formula & symmetry & case & method & remark & result \\
\hline
Sc6ZrS8 & Fm-3m & neutral Sc vacancy, 30-atom cell & r2SCAN & - & density of electronic states g(E) within roughly 0.4 eV on either side of the Fermi level 0.448 states/eV per atom \\
orthorhombic K$_{3}$YB$_{2}$O$_{6}$ & No. 58 & chlorine incorporated on the oxygen sublattice (site 2 of 2), substitution level 1/24 & PBEsol & - & theoretical maximum bandgap in the neighbourhood of the Fermi energy 3.000 eV; theoretical energy of the lowest unoccupied state relative to the highest occupied state 0.000 eV \\
Mn5Si3-type Zr5Si3 & P63/mcm & - & OFR2 & - & density of electronic states g(E) within roughly 0.4 eV on either side of the Fermi level 0.510 states/eV per atom \\
orthorhombic Y$_{6}$Co$_{2}$Zn intermetallic & No. 71 & hafnium incorporated on the yttrium sublattice (13-fold site), substitution level 1/24 & r2SCAN & - & density of electronic states g(E) within roughly 0.4 eV on either side of the Fermi level 0.955 states/eV per atom \\
rhombohedral AlSiTe & No. 166 & - & HSE06 & - & theoretical bandgap energy 1.5 eV \\
B2 CoAl & Pm-3m & - & LDA & - & density of electronic states g(E) within roughly 0.4 eV on either side of the Fermi level 0.493 states/eV per atom \\
Nb2PdSi2 & P4/mbm & (101) surface, 12.7 Å film & r2SCAN & - & surface formation energy 2.4 J/m^2 \\
monoclinic bismuth selenide iodide & No. 11 & - & rVV10 & - & bulk elastic modulus 20 GPa \\
monoclinic Mo$_{3}$S$_{2}$Se$_{3}$Te & No. 8 & two-dimensional structure, 1 ML & SG4 & doubtful & electron affinity 3.5 eV \\
trigonal Ge$_{10}$Si$_{3}$C$_{3}$ & No. 156 & neutral silicon vacancy (next to 4 Ge), 48-atom simulation cell, with respect to the elemental phases & r2SCAN & doubtful: a label or description may not fit the structure that was computed & ΔE$_{f}$ 0.7 eV \\
hexagonal SrCaNI & No. 187 & bromine incorporated on the iodine sublattice (next to 6 Ca), substitution level 1/8 & HSE06 & - & theoretical maximum bandgap in the neighbourhood of the Fermi energy 3.057 eV; theoretical energy of the lowest unoccupied state relative to the highest occupied state 3.057 eV \\
Mo3Ge2Si4 & I4/mmm & - & SevenNet-0 (machine-learned potential) & - & atomic volume 14 Å^3/atom \\